Simulation summary

When a neutral Te antisite on the Ga site (site 3 of 3) in a sheet of gallium monotelluride (GaTe) (36-atom supercell) is calculated with PBE+D3, the total spin magnetic moment of the cell is 1 Bohr magnetons and the max. atomic spin moment ms is 0.394 Bohr magnetons.

When an α-cristobalite-like carbon dioxide(001) slab (film thickness 7.0 Å) is calculated with hybrid DFT (HSE06), the ionization potential is 10.55 eV.

When a monoclinic MgPb(100) slab in C2/m, no. 12 (film thickness 5.5 Å) is calculated with DFT-PBEsol (remark: doubtful), the mean nearest-neighbour distance is 3.163 Å and the shortest interatomic distance d_min is 3.163 Å.

We ran DFT-PBEsol on Ga on the Si site (site 2 of 2) in trigonal Si3As4 in P31c, no. 159 (substitution level 1/12) and found that its energy of substitution is -0.39 eV.

We ran DFT-PBE on a trigonal ordered Cd0.5Hg0.5S(11-20) slab in P3m1, no. 156 (film thickness 8.3 Å) and found that its ionization potential is 5.88 eV.

We ran DFT-PBEsol on a tetragonal LaCo2B2(100) slab in I4/mmm, no. 139 (film thickness 7.1 Å) and found that its surface formation energy is 2.44 J/m^2.

We ran r²SCAN+D3(BJ) on Ge on the P site (site 2 of 4) in rhombohedral B2Al3P4As in R3m, no. 160 (substitution level 1/16) (remark: doubtful) and found that its energy of substitution is 0.94 eV.

We ran DFT-PBEsol on S on the As site in monoclinic Ga3NPAs in Cm, no. 8 (16.7% S doping) and found that its a-axis lattice constant is 12.18 Å, its unit cell dimension b is 3.686 Å, its lattice constant c is 5.142 Å, its doped-site bond distance d_avg, averaged over the 4 nearest neighbours is 2.435 Å and its volumetric strain based on volume per atom is -0.244 %.

We ran PET-OMat-S (machine-learned potential) on a vacancy-ordered double perovskite cesium chlorostannate(111) slab (film thickness 11.9 Å) and found that its surface formation energy is 0.04 J/m^2.

We ran DFT-PBEsol on a zinc-blende Si0.5Ge0.5(110) slab (H-passivated thin film, t = 7.9 Å) and found that its electron affinity is 3.39 eV.

We ran r²SCAN+D3(BJ) on a neutral Ta-site vacancy in trigonal TaWSe4 in P-3m1, no. 164 (36-atom supercell) and found that its N(E) within ~0.4 eV of EF is 0.321 states/eV per atom.

We ran DFT (LDA) on a neutral single vacancy in cubic elemental iron (Fe) in Fm-3m, no. 225 (supercell size: 27 atoms, reference: pure elements) (remark: doubtful: it includes the strain energy of another functional's geometry) and found that its defect formation enthalpy ΔHf is 2.89 eV. Experiment gives Fe (α, Im-3m) a vacancy formation energy of 1.6 eV (ferromagnetic).